DFT results

Formula & Space group & System & Theory & Theoretical VBM–CBM gap [eV] & expt. \\
\hline
MgTlSb & P4/nmm & - & N12-SX & 0.38 & - \\
Ba$_3$LaO$_4$ & C2/m & (001) biaxial strain, ε = -4.5% & DFT-r2SCAN & 0.00 & - \\
Al$_4$AsSb$_3$ & P$\bar{4}$m2 & [100] axis strained by +2%, remaining dimensions unchanged & TPSS & 0.92 & - \\
C$_2$BiO$_3$ & C2/m & -2.4% equibiaxial strain in (100), other strain components zero & HSE06+D3 & 3.32 & - \\
zinc-blende CdTe & - & strained +1.5% in shear between [001] and [110] & DFT-HSE06 & 1.46 & unstrained CdTe (zinc blende, F-43m): band gap = 1.5 eV \\
Ag$_3$TiF$_7$ & R3m & +2% strain applied along the [11$\bar{2}$0] axis & DFT-HSE06 & 3.36 & - \\
AlBrI$_2$ & P$\bar{1}$ & - & DFT (LDA) & 2.75 & - \\
Rb$_2$NaLiSe$_2$ & P$\bar{4}$m2 & using the Cs$_2$NaLiSe$_2$ cell parameters & DFT-HSE06 & 2.91 & - \\
TiSnPtTe6 & P3m1 & - & optB88-vdW & 0.00 & - \\
GaBr$_2$I & P6$_3$/mmc & -1.5% equibiaxial strain in (11$\bar{2}$0), other strain components zero & HISS & 2.02 & - \\
NiAs-type IrSn & P6$_3$/mmc & - & HISS & 0.00 & - \\
MgZn2S2Se & Imm2 & - & M11 & 8.03 & - \\
MgCu2GeTeSe3 & Cm & - & GW (G0W0@r2SCAN) & 0.72 & - \\
CdSn4SeTe4 & I4mm & - & DFT-HSE06 & 0.00 & - \\
HfScAu$_8$Zn$_2$ & P$\bar{1}$ & pressure: 4.5 GPa & DFT-HSE06 & 0.00 & - \\
RbCaAt$_3$ & P6$_3$/mmc & using the CsCaAt$_3$ cell parameters & DFT-HSE06 & 3.31 & - \\